At the r2SCAN+rVV10 level, SiMe3Cl adsorbed on amorphous SiO2 with 4.1 F per nm² (coverage 0.69 per nm², intact) (remark: one small patch, and a learned potential made the glass; the surface is metastable, as it has a lower form) shows a smallest interatomic distance between non-bonded adsorbate Cl and surface O atoms of 3.14 Å and a maximum change in Si–Cl bond length upon adsorption of 0.010 Å. According to r2SCAN+rVV10, Cl2 adsorbed on the (0001) face of β-Si3N4 carrying 6.0 × 10¹⁴ cm⁻² OH and 6.0 × 10¹⁴ cm⁻² NH (coverage 0.67 per nm², intact) (remark: the surface is metastable, as it has a lower form) has a smallest interatomic distance between non-bonded adsorbate Cl and surface O atoms of 2.76 Å and a largest Δr(Cl–Cl) upon adsorption of 0.011 Å.